Crystal & Space group & System & Method & Remark & Result \\
\hline
zincite (ZnO) & - & substitutional indium impurity at the zinc site adjacent to a substitutional nitrogen impurity at the oxygen site, ground-state structure at each charge state q & r2SCAN & not checked against measurements & minimum principal component of the elastic dipole tensor for q = 0 (positive = expansive) 6.8 eV; middle principal value of the elastic dipole tensor P$_{ij}$ at q = 0 (positive = expands the crystal) 7.5 eV; largest principal value of the elastic dipole tensor in charge state 0 (positive for lattice expansion) 7.5 eV \\
alpha-Al2O3 & R-3c & Ge on Al's site next to interstitial O, in its lowest form at each charge & HSE06 & not checked against measurements & min eig(P$_{ij}$), elastic dipole tensor, q = -3, E$_{F}$ − E$_{VBM}$ = 0 (positive for expansion) 18.1 eV; middle eigenvalue of the elastic dipole tensor, charge state -3, E$_{F}$ at the valence band maximum (positive for lattice expansion) 49.7 eV; most positive principal value of the elastic dipole tensor for charge state -3, Fermi level pinned at the VBM (positive for an expansive defect) 54.4 eV \\
fluorite CaF$_{2}$ & - & native fluorine interstitial adjacent to a native fluorine interstitial, ground-state structure at each charge state q & HSE06 & the spin is unsure; the supercell may bias an open shell's anisotropy; not checked against measurements & min eig(P$_{ij}$), elastic dipole tensor, q = +1, E$_{F}$ − E$_{VBM}$ = 0 (positive for expansion) 9.6 eV; middle eigenvalue of the elastic dipole tensor, charge state +1, E$_{F}$ at the valence band maximum (positive for lattice expansion) 11.2 eV; most positive principal value of the elastic dipole tensor for charge state +1, Fermi level pinned at the VBM (positive for an expansive defect) 11.6 eV \\
zinc-blende ZnS & - & indium interstitial, in the lowest-energy configuration along its migration path & HSE06 & a rival form or path lies close; not checked against measurements & min eig(P$_{ij}$), elastic dipole tensor, q = +1, E$_{F}$ − E$_{VBM}$ = 0 (positive for expansion) 9.7 eV; middle eigenvalue of the elastic dipole tensor, charge state +1, E$_{F}$ at the valence band maximum (positive for lattice expansion) 18.1 eV; most positive principal value of the elastic dipole tensor for charge state +1, Fermi level pinned at the VBM (positive for an expansive defect) 18.1 eV \\
CuAu-type InGaAs$_{2}$ & - & substitutional niobium impurity at the gallium site, atomically ordered alloy, global-minimum geometry for each charge state q & HSE06 & not checked against measurements & minimum principal component of the elastic dipole tensor for q = 0 (positive = expansive) 2.3 eV; middle principal value of the elastic dipole tensor P$_{ij}$ at q = 0 (positive = expands the crystal) 3.4 eV; largest principal value of the elastic dipole tensor in charge state 0 (positive for lattice expansion) 3.4 eV \\
cubic diamond (C) & - & substitutional boron adjacent to substitutional oxygen, ground-state structure at each charge state q & r2SCAN & - & minimum principal component of the elastic dipole tensor for q = 0 (positive = expansive) 2.8 eV; middle principal value of the elastic dipole tensor P$_{ij}$ at q = 0 (positive = expands the crystal) 3.8 eV; largest principal value of the elastic dipole tensor in charge state 0 (positive for lattice expansion) 26.4 eV \\
hexagonal La2O3 & P-3m1 & Hf on La's site next to interstitial O, in its lowest form at each charge & DD-r2SCAN & not checked against measurements & min eig(P$_{ij}$), elastic dipole tensor, q = -1, E$_{F}$ − E$_{VBM}$ = 0 (positive for expansion) 0.9 eV; middle eigenvalue of the elastic dipole tensor, charge state -1, E$_{F}$ at the valence band maximum (positive for lattice expansion) 0.9 eV; most positive principal value of the elastic dipole tensor for charge state -1, Fermi level pinned at the VBM (positive for an expansive defect) 7.6 eV \\
baddeleyite-type HfO$_{2}$ & - & substitutional lanthanum impurity at the hafnium site adjacent to a copper interstitial, ground-state structure at each charge state q & DD-r2SCAN & not checked against measurements & minimum principal component of the elastic dipole tensor for q = 0 (positive = expansive) 17.2 eV; middle principal value of the elastic dipole tensor P$_{ij}$ at q = 0 (positive = expands the crystal) 23.3 eV; largest principal value of the elastic dipole tensor in charge state 0 (positive for lattice expansion) 35.1 eV \\
diamond-cubic Ge & Fd-3m & interstitial O, in the lowest form on its migration path & DD-r2SCAN & the same calculation in r2SCAN missed its lab check & minimum principal component of the elastic dipole tensor for q = 0 (positive = expansive) 2.5 eV; middle principal value of the elastic dipole tensor P$_{ij}$ at q = 0 (positive = expands the crystal) 2.6 eV; largest principal value of the elastic dipole tensor in charge state 0 (positive for lattice expansion) 13.8 eV \\
hafnon (HfSiO$_{4}$) & - & substitutional yttrium impurity at the hafnium site adjacent to a substitutional yttrium impurity at the hafnium site, ground-state structure at each charge state q & HSE06 & the pair may not be bound; not checked against measurements & min eig(P$_{ij}$), elastic dipole tensor, q = -2, E$_{F}$ − E$_{VBM}$ = 0 (positive for expansion) 26.1 eV; middle eigenvalue of the elastic dipole tensor, charge state -2, E$_{F}$ at the valence band maximum (positive for lattice expansion) 26.5 eV; most positive principal value of the elastic dipole tensor for charge state -2, Fermi level pinned at the VBM (positive for an expansive defect) 29.3 eV \\
4H-SiC & - & substitutional aluminum impurity at the silicon site adjacent to a substitutional vanadium impurity at the silicon site, ground-state structure at each charge state q & DD-r2SCAN & not checked against measurements & minimum principal component of the elastic dipole tensor for q = 0 (positive = expansive) 4.6 eV; middle principal value of the elastic dipole tensor P$_{ij}$ at q = 0 (positive = expands the crystal) 9.2 eV; largest principal value of the elastic dipole tensor in charge state 0 (positive for lattice expansion) 9.9 eV \\
monoclinic ZrO$_{2}$ & P2$_{1}$/c & substitutional titanium impurity at the zirconium site adjacent to a vacant oxygen site, ground-state structure at each charge state q & HSE06 & not checked against measurements & min eig(P$_{ij}$), elastic dipole tensor, q = +2, E$_{F}$ − E$_{VBM}$ = 0 (positive for expansion) -14.1 eV; middle eigenvalue of the elastic dipole tensor, charge state +2, E$_{F}$ at the valence band maximum (positive for lattice expansion) -3.8 eV; most positive principal value of the elastic dipole tensor for charge state +2, Fermi level pinned at the VBM (positive for an expansive defect) -0.2 eV \\